DFT results

[PET-OMat-S+D3(BJ) (machine-learned potential)] stannite Cu₂ZnSnSe₄, Sn-site Sc, 1/4 substitution: substitution energy = -2.40 eV
[LDA] β-Mg₂Si, (311) slab, slab thickness = 22.9 Å (remark: doubtful: it includes the strain energy of another functional's geometry): surface energy = 1.27 J/m2
[mTASK] Cs₂In₂As₂O [#12], (010) slab, slab thickness = 10.8 Å: calculated band gap = 1.97 eV
[PBEsol] LiF₂H [#166], (101̄0) slab, slab thickness = 4.3 Å: calculated smallest direct gap = 5.238 eV
[PBEsol] SrCaCu₂Cl₈ [#97]: formation energy = -1.47 eV/atom
[PET-MAD-S 1.6 (machine-learned potential)] Ca₂LaIr [#62], (010) slab, slab thickness = 4.8 Å: surface energy = 0.64 J/m2
[HSEsol] Pb₄GeTe₅ [#79], (110) slab, slab thickness = 21.3 Å: calculated smallest direct gap = 1.370 eV
[PBEsol] Ca4MgIn3 [R-3m]: formation energy = -0.43 eV/atom
[LDA] CsPdBr₃ [#15], (110) slab, slab thickness = 19.0 Å: electron affinity = 4.36 eV
[evGW@r²SCAN] Zn₈S₂TeSe₅ [#6]: calculated band gap = 2.45 eV
[r2SCAN] HfZrS₂Se₂ [#156], S-site Cl (site 3 of 4), 1/12 substitution (remark: doubtful: the moment doesn't fit the electron count, so bands are partly filled on this k-mesh): calculated widest gap near the Fermi level = 0.618 eV, calculated gap between filled and empty levels = 0.000 eV
[r2SCAN] Ni₂Cu [#15], (100) slab, slab thickness = 9.5 Å: net magnetic moment = 0.46 μB/atom